Simulation summary

At the rev-vdW-DF2 level, dissociation of adsorbed AlCl2I into AlCl2* and I* on Al-terminated Ni2Al3(10-11) shows a length of the breaking Al-I bond in the transition state of 3.67 Å, a magnitude of the imaginary frequency at the transition state in the rigid-slab approximation of 24 1/cm, a Bader charge on the adsorbate in the transition state (net) of -1.45 e and a ΔZPE‡ (forward) of -0.01 eV.
According to rev-vdW-DF2, the reaction AlI3* → AlI2* + I* on Al-terminated θ-CuAl2(001) precovered with 1.1 iPr-amd per nm² (1.83 nm² cell, iPr-amd: N,N'-diisopropylacetamidinate) (remark: the surface itself rearranges; the layer rearranges into a higher form than its reference, and a lower one may exist) has a length of the breaking Al-I bond in the transition state of 3.18 Å, a magnitude of the imaginary frequency at the transition state in the rigid-slab approximation of 41 1/cm, a Bader charge on the adsorbate in the transition state (net) of -1.31 e and a ΔZPE‡ (forward) of -0.01 eV.